C6H2F4O2 [P2_1/c, no. 14] was studied in GLLB-SC, where its average electron effective mass equals 0.75 mₑ.
Within PBEsol, Ag2SiTe3 [Cm, no. 8] is found to have a volume of 29.6 Å³/atom.